Task: estimate the SevenNet-l3i5 (machine-learned potential) result for Pb2NbSnO6 [P4/mmm].
Answer: lowest optical phonon at the zone centre (negative if imaginary) -67.02 cm⁻¹

Q: What does PBEsol give for Rb2MgCaF6 [Fm-3m, cubic]?
A: The lowest optical phonon at the zone centre (negative if imaginary) is 71.49 cm⁻¹.

Q: What does PBEsol give for TiScO3 [Pm-3m, cubic]?
A: The lowest optical phonon at the zone centre (negative if imaginary) is -201.5 cm⁻¹.

Q: What does PBEsol give for InGaAlSb3 [Cm]?
A: The lowest optical phonon at the zone centre (negative if imaginary) is 44.63 cm⁻¹.

Task: estimate the SevenNet-0 (machine-learned potential) result for Ir5Co [Cmmm, orthorhombic].
Answer: lowest optical phonon at the zone centre (negative if imaginary) 57.02 cm⁻¹

Task: estimate the rev-vdW-DF2 result for ordered GeTe0.5Se0.5 [P4/mmm, tetragonal].
Answer: lowest optical phonon at the zone centre (negative if imaginary) -112.3 cm⁻¹

Q: What does PET-OMat-S (machine-learned potential) give for Ti3NbB4 [R-3m]?
A: The lowest optical phonon at the zone centre (negative if imaginary) is 147.6 cm⁻¹.

Q: What does SevenNet-0 (machine-learned potential) give for ordered Ba0.5Ca0.5SnO3 [P4/mmm, tetragonal]?
A: The lowest optical phonon at the zone centre (negative if imaginary) is -140.9 cm⁻¹.

Q: What does PBEsol give for NbCo2Al [P4/mmm, tetragonal]?
A: The lowest optical phonon at the zone centre (negative if imaginary) is 166.9 cm⁻¹.

Q: What does MACE-MPA-0 (machine-learned potential) give for NaCuIn2Se4 [I-42m]?
A: The lowest optical phonon at the zone centre (negative if imaginary) is 45.01 cm⁻¹.

Task: estimate the MACE-MPA-0 (machine-learned potential) result for K2BaIrO5 [Immm].
Answer: lowest optical phonon at the zone centre (negative if imaginary) 56.08 cm⁻¹

Task: estimate the MACE-MPA-0 (machine-learned potential) result for Ta2VMn3 [P6_3/mmc, hexagonal].
Answer: lowest optical phonon at the zone centre (negative if imaginary) 64.03 cm⁻¹

Q: What does PBEsol give for Ba2ZnO3 [P-3m1, trigonal]?
A: The lowest optical phonon at the zone centre (negative if imaginary) is -83.88 cm⁻¹, the mean electronic relative permittivity is 5.150, the long-wavelength refractive index (mean over directions) is 2.269 and the birefringence (extraordinary less ordinary index) is -0.081.

Task: estimate the SevenNet-0 (machine-learned potential) result for Zn2SnPbAs4 [Ama2, orthorhombic].
Answer: lowest optical phonon at the zone centre (negative if imaginary) 31.49 cm⁻¹

Q: What does MACE-MPA-0 (machine-learned potential) give for MgCdZnS3 [P6_3mc, hexagonal]?
A: The lowest optical phonon at the zone centre (negative if imaginary) is 26.50 cm⁻¹.

Q: What does MACE-MPA-0 (machine-learned potential) give for CrCu5P [P4/mmm] (remark: not the ground state)?
A: The lowest optical phonon at the zone centre (negative if imaginary) is 108.9 cm⁻¹.